Calculated properties

With TM, we obtain for Ba4Hf2S12TiZr (I4mm, tetragonal) (remark: doubtful: the cell and its end members may not have kept one structure) a formation energy referenced to the P4mm phases of Ba2HfTiS6 and Ba2HfZrS6 of 3.870 meV/atom.